{"compound": "Li₂Ba₂US₅", "space_group": "C2/m", "method": "r2SCAN", "band centre from the valence band top (filled shells, S 3p) [eV]": -2.76}
{"compound": "GdCuAl", "space_group": "P-62m", "experimental value": "saturation moment per atom 2.33 μB (Fe2P type, printed per rare-earth atom)", "method": "r2SCAN", "magnetisation [T]": 1.55, "spin polarisation at Fermi level [%]": 4}
{"compound": "Cs₄CaPb₃F₁₂", "space_group": "Im3̄m", "method": "r2SCAN", "distance to the next valence band [eV]": 1.47}
{"compound": "Ca₂Pt₅Ge₃", "space_group": "Ibam", "method": "r2SCAN", "resistivity times mean free path along worst axis [×10⁻¹⁶ Ω m²]": 23.2}
{"compound": "Ba₄SnS₅", "space_group": "I4", "method": "r2SCAN+rVV10", "mean Bader basin volume (Ba) [Å³]": 27.4, "mean Bader basin volume (Sn) [Å³]": 27.5, "mean Bader basin volume (S) [Å³]": 35.1}
{"compound": "CeNdH2Br4", "space_group": "P-6m2", "method": "HSE06", "remark": "4f levels left out", "theoretical least direct gap [eV]": 4.09}
{"compound": "W₂CrAl", "space_group": "Immm", "method": "r2SCAN", "theoretical band gap [eV]": 0.0}
{"compound": "BaSnGe₃O₉", "space_group": "P6̄c2", "method": "r2SCAN", "field gradient Vzz (Ge) [×10²¹ V/m²]": 7.02, "field gradient's asymmetry (Ge)": 0.64, "quadrupole coupling size (Ge) [MHz]": 33.3, "highest NQR line (Ge) [MHz]": 5.36}